Simulation summary

1. HBr adsorbed on hydroxylated α-Al2O3(1-102), with 4.1 terminal OH and 4.1 bridging OH per nm², coverage 0.82 per nm², intact: r2SCAN+rVV10 (remark: at best metastable, as a reacted form is lower in r2SCAN+rVV10) deformation energy of the surface 0.11 eV, deformation energy of the adsorbate 0.00 eV, interaction energy of the deformed adsorbate and surface -0.54 eV, nonlocal dispersion term of the adsorption energy -0.20 eV, zero-point energy change on adsorption 0.06 eV, highest harmonic wavenumber of the adsorbate 2544 cm-1
2. periclase (MgO), Sc$_{Mg}$–V$_{Mg}$, charge -1, atom: Sc with 6 O at 2.03 to 2.19 Å, part of the defect: r2SCAN ΔSCF (remark: such values missed their lab check, which had only other elements) core-level Sc 2p binding-energy shift (relative to Sc on Mg's site at charge +1) -0.93 eV, initial-state part of the Sc 2p shift (relative to Sc on Mg's site at charge +1) -0.93 eV, final-state (screening) part of the Sc 2p shift (relative to Sc on Mg's site at charge +1) 0.00 eV
3. the reaction Ru(CH2CHCHCH2)(PhEt)* → Ru(CH2CHCHCH)(PhEt)* + H* on Ru(0001) precovered with 7.5 O per nm², 1.59 nm² cell, PhEt: ethylbenzene: rev-vdW-DF2 (remark: this method missed its lab check on clean surfaces' barriers; the barrier may be far too high, as the path may not begin at the reactant's lowest pose) energy of the transition state relative to the gas-phase reactant -1.60 eV, energy of the transition state less that on the clean surface, both relative to the gas 1.47 eV
4. ZrO$_2$ [P4$_2$/nmc, No. 137], point defect Ni$_{Zr}$: HSE06 (remark: less sure for a partly filled d or f shell; the host's gap may be too narrow; this method missed its lab check) transition level above valence band (+3/+1) 1.56 eV, transition level below conduction band (+3/+1) 4.14 eV, transition level above valence band (+1/-1) 1.63 eV, transition level below conduction band (+1/-1) 4.08 eV
5. amorphous Ga-Zn oxide (Ga:Zn = 2:1), O atom (bonded to 3 Ga; 3.12 Å from the defect) at an O vacancy holding two H (charge 0; as two H on metals; the missing O was bonded to 2 Ga and 2 Zn; nearest metals Ga at 2.2 Å, Ga at 2.4 Å, Zn at 2.5 Å, Zn at 2.6 Å and Ga at 3.6 Å): r²SCAN (remark: such values missed their lab check; a learned potential made the glass) quadrupole coupling C_Q of ¹⁷O 6.27 MHz, field-gradient asymmetry η 0.09
6. MgAl$_2$O$_4$ spinel [Fd-3m, No. 227], point defect P$_{Mg}$: r²SCAN distance from the P atom to its nearest neighbour, O (charge -1) 1.97 Å, displacement of the P atom from the lattice site (charge -1) 0.60 Å
7. gaseous HfCl4(PMe3), name: tetrachloro(trimethylphosphine)hafnium: binary-encounter-Bethe (BEB) theory on G0W0 levels//ωB97X-D3(BJ) (remark: not checked against measurements) peak total electron-impact ionization cross section 31.1 Å², electron energy at the peak of the ionization cross section 68 eV
8. tetragonal SnO, point defect Mo$_{Sn}$: DD-RSH-CAM (remark: an unsure finite-size correction; less sure for a partly filled d or f shell; a charge may not be stable; the host's gap may be too wide; this method missed its lab check) transition level above valence band (+1/0) 0.11 eV
9. O on C's site near the interface of SiO2 on 4H-SiC(11-20), 2.5 Å into the 4H-SiC from interface 1: TASK (remark: one site in one model; one charge is only metastable; the same calculation in HSE06 missed its lab check) transition level above valence band of 4H-SiC (+2/+1) -0.74 eV
10. In-Ga-Zn oxide (amorphous, 3:2:1 metal atomic ratio), O atom (bonded to 2 In and 1 Ga; 2.63 Å from the defect) at an O vacancy holding two H (charge +2; as one H on metal and a hydroxyl; the missing O was bonded to 3 In and 1 Ga; nearest metals In at 2.1 Å, In at 2.2 Å, Ga at 2.4 Å, In at 2.4 Å and Ga at 3.7 Å): r²SCAN (remark: such values missed their lab check; a learned potential made the glass) quadrupole coupling C_Q of ¹⁷O 5.08 MHz, field-gradient asymmetry η 0.64
11. amorphous HfO$_2$ on an amorphous Al$_2$O$_3$ substrate, O atom (bonded to 3 Al at 1.79 to 1.91 Å; 2.5 Å from the defect's centre; 2.8 Å into the amorphous Al2O3 from the interface) at an O vacancy (charge 0; 3.1 Å into the amorphous Al2O3 from the interface) in a stack: HSE06 (remark: one small model of the interface) intrinsic-atomic-orbital (IAO) charge of O (ground state) -0.89 e
12. alpha-quartz SiO2 [P3221], Mg on Si's site next to interstitial Na, in its lowest form at each charge: HSE06 (remark: not checked against measurements) change in formation energy at a hydrostatic volume change of -1.5% (charge -1, Fermi level at the valence band top) 107 meV, change in formation energy at a hydrostatic volume change of +1.5% (charge -1, Fermi level at the valence band top) -104 meV, change in formation energy at +2% biaxial strain in the (001) plane (charge -1, Fermi level at the valence band top) -347 meV, change in formation energy at -1% strain under uniaxial stress along [100] in the most favourable orientation (charge -1, Fermi level at the valence band top) 45 meV, change in formation energy at +1% strain under uniaxial stress along [100] in the most favourable orientation (charge -1, Fermi level at the valence band top) -145 meV